Computed values

At the HSE06@PBE level, H1 I1 K1 Li1 (P4mm) (under biaxial strain of +1.5% in the (100) plane) shows a calculated bandgap energy of 4.6 eV.
According to optB88-vdW, spinel CdY2S4 (Fd-3m) has a calculated bandgap energy of 1.1 eV.
At the DFT (PBEsol) level, TaNbAl6 (P-6m2) shows a calculated bandgap energy of 0.0 eV.
According to HSE06@PBE, ZnSiN2 (R3m) (+1.6% biaxial strain in the (0001) plane, other dimensions held) has a calculated bandgap energy of 2.0 eV.
According to DFT-LDA, LiNiOS (R3m) (at 8 GPa) has a calculated bandgap energy of 0.0 eV.
According to WC, ScTi2FeO6 (R3) has a calculated bandgap energy of 0.0 eV.
At the DFT (PBEsol) level, ZnZrH6 (zinc zirconium hydride) (R-3m) (under 10 GPa pressure) shows a calculated bandgap energy of 0.0 eV.
According to TPSS, Ta2Nb4C3 (tantalum niobium carbide) (Cm) has a calculated bandgap energy of 0.0 eV.